At the PBEsol level, Co4Ag3 (I4/mmm) (remark: without LO-TO splitting) shows an ω_max(Γ) of 275 cm⁻¹.

According to rVV10, bromoform (CHBr3) (P63) (at 4.5 GPa) has a frequency of the lowest Γ-point optical mode (negative values denote imaginary frequencies) of 59.91 cm⁻¹.

According to PBEsol, NbMo2Mn6Si3 (C2/m) has a cell volume per atom of 11.9 Å³ per atom.

At the PBEsol level, TlAlF6 (R-3) (remark: without LO-TO splitting) shows an ω_max(Γ) of 595 cm⁻¹.

According to r2SCAN, Pb2HfTiO6 (P4/mmm) (P4/mmm atomic arrangement with 67% mixed pairs) has a theoretical energy band gap of 2.76 eV.

According to r²SCAN+D3(BJ), Xe (Fm-3m) has a cell volume per atom of 61.2 Å³ per atom.

At the rVV10 level, C12H12S4 (P21/c) (at a pressure of 4 GPa) (remark: without LO-TO splitting) shows an ω_max(Γ) of 3055 cm⁻¹.

At the HISS level, Sr2CoO3Cl (P4/nmm) (non-spin-polarized) shows a theoretical Eg^dir of 3.576 eV and an E − E(FM start) of -265.5 meV per Co atom.